Computed values

A sheet of ordered Sn0.5Ge0.5Bi2Te4 (uniaxially strained in-plane by +3%, normal to a shortest lattice vector, remaining dimensions unchanged) was studied in rev-vdW-DF2, where its VBM depth below vacuum equals 5.13 eV.
ordered MoS0.5Se1.5 (space group P3m1) ((0001)-plane biaxial strain: +0.75%) was studied in PBE+D3(BJ), where its calculated smallest direct gap equals 1.125 eV.
Fe7 Ni1 (space group Cmmm) was studied in DFT-PBEsol, where its near-Fermi-level density of states (DOS, window half-width ≈ 0.2 eV) equals 1.146 states/eV per atom, its spin polarization near the Fermi level equals -14.25 % and its largest atomic spin magnetic moment equals 2.469 μB.
CsCl-type HfCo was studied in DFT-PBE (remark: not the ground state; doubtful), where its near-Fermi-level density of states (DOS, window half-width ≈ 0.2 eV) equals 0.910 states/eV per atom and its largest atomic spin magnetic moment equals 0.806 μB.
Within PET-MAD-S 1.6+D3(BJ) (machine-learned potential), In3SbS2Se4 (space group Cm) (+0.5% uniaxial strain along [100]) is found to have a volume per atom of 25.4 Å3/atom.
Within PBE+D3(BJ), As1 Br8 Ta1 (space group P2/m) is found to have a B0 of 16 GPa.
Within DFT-r2SCAN, MgZn2SeTe2 (space group Cm) is found to have a calculated energy gap of 1.47 eV.
Within DFT-PBE, MgAg2Sc (space group Fm-3m) is found to have a B0 of 73 GPa.
Within PET-OMat-S (machine-learned potential), ordered In0.5Ga0.5As0.5Sb0.5 (space group R3m) (under uniaxial strain of -2% in the [0001] direction) is found to have a volume per atom of 29.9 Å3/atom.
Within DFT-HSE06, ordered In0.5Ga0.5P (space group P3m1) is found to have a calculated energy gap of 1.50 eV. When In0.5Ga0.5P (alloy, F-43m) is measured, the band gap is 1.9 eV (298 K, direct, random alloy (disordered Ga/In)).
MnP-type PtGe (space group Pnma) (-1.2% biaxial strain in the (001) plane) was studied in DFT-PBEsol, where its distance from germanium to the furthest atom in its first coordination sphere equals 2.651 angstrom and its out-of-plane strain normal to (001) equals 1.398 %.
Within DFT (LDA), GeSnO4 (space group Cmmm) (-3% uniaxial strain along [010]) is found to have an E_strain of 13.73 meV atom⁻¹ and a σ (uniaxial, tension positive) of -14.55 GPa.
Within revPBE, a sheet of WTe2 is found to have a WF of 4.33 eV.
Within GFN1-xTB (tight binding), CuAu-ordered GaP0.5As0.5 is found to have a volume per atom of 23.2 Å3/atom.
NiAl5 (space group C2/m) (-4.5% uniaxial strain along [100], other dimensions held) was studied in DFT-PBE, where its near-Fermi-level density of states (DOS, window half-width ≈ 0.2 eV) equals 0.350 states/eV per atom, its E_strain equals 16.89 meV atom⁻¹ and its σ (uniaxial, tension positive) equals -8.665 GPa.
sodium thioarsenate (Na3AsS4) (space group P-42_1c) ((100)-plane biaxial strain: -2.4%) was studied in MACE-MPA-0 (machine-learned potential), where its volume per atom equals 21.9 Å3/atom.
Within GFN1-xTB (tight binding), a sheet of WMoS4 (+1.5% biaxial strain in its plane) is found to have a lowest ω_opt(Γ) (< 0 if imaginary) of 112.2 cm-1.
Within DFT-PBEsol, a sheet of Br1 In2 Sb1 is found to have a VBM depth below vacuum of 4.62 eV.
ordered Ge0.2Si0.8C (space group R3m) (pressurized to 5 GPa) was studied in GFN1-xTB (tight binding), where its calculated energy gap equals 0.00 eV.
Within PET-OMat-S (machine-learned potential), ordered W0.5Mo0.5Ge0.5Si1.5 (space group P4mm) is found to have a formation energy of -0.30 eV/atom.
Within PBEsol+D3, ordered Ge0.75Si0.25O2 (space group C2/m) is found to have a calculated energy gap of 1.80 eV.
Within DFT-PBEsol, Al1 O6 Sc3 (space group R3) (with the lattice vectors of In3AlO6) is found to have an avg. NN distance rNN of 2.027 angstrom and a mean bond length between the Sc site and its 6 nearest neighbours of 2.168 angstrom.
Within DFT (LDA), cubic perovskite calcium hafnate is found to have a calculated smallest direct gap of 3.762 eV.
Within DFT-PBE, C2 N1 Ta6 (space group P312) ((0001)-plane biaxial strain: +0.75%) is found to have an a-axis length of 5.420 angstrom, a c of 4.915 angstrom, a mass density of 14.92 g cm⁻³, an avg. NN distance rNN of 2.183 angstrom, a shortest center-to-vertex distance in the Ta coordination polyhedron of 2.181 angstrom and a distance from tantalum to the furthest atom in its first coordination sphere of 2.193 angstrom.
LiTaO3 (space group P4/mbm) was studied in PET-MAD-S 1.6 (machine-learned potential), where its total-energy difference E − E_R3c equals 109.0 meV atom⁻¹.
tetragonal BaTiO3 (space group P4mm) was studied in PBEsol0, where its calculated smallest direct gap equals 4.284 eV. Experiment gives it a smallest direct gap of 3.05 eV (298 K, optical absorption).
Within MACE-MPA-0 (machine-learned potential), Co1 Ni2 Pt1 (space group Pmmm) is found to have a volume per atom of 12.3 Å3/atom.
Within MACE-MPA-0 (machine-learned potential), ordered Mg0.6Zn0.4S (space group Immm) is found to have a formation energy of -1.05 eV/atom.
ordered ZnTe0.25Se0.5S0.25 (space group P-42m) was studied in DFT-PBEsol (remark: doubtful), where its average ε∞ equals 7.737 and its n_avg (long-wavelength limit, mean over directions) equals 2.781.
Within DFT-PBEsol, Ni2 Sc1 Si2 (space group I4/mmm) is found to have a near-Fermi-level density of states (DOS, window half-width ≈ 0.2 eV) of 0.676 states/eV per atom, a direction-averaged Drude plasma frequency of 5.071 eV, an in-plane Drude plasma frequency of 4.419 eV, a ħω_p,c of 6.172 eV, a product of resistivity and electron mean free path, averaged over directions of 8.991 10⁻¹⁶ Ω m² and an in-plane ρλ product of 11.21 10⁻¹⁶ Ω m².
Within DFT-PBEsol, Ba1 Hf1 Zn2 (space group P4/mmm) is found to have a formation energy of -0.06 eV/atom.
O6 Sn1 Sr2 Zr1 (space group P4/mmm) was studied in DFT-r2SCAN (remark: doubtful), where its direction-averaged hole mass mh (harmonic mean) equals 1.194 m_0.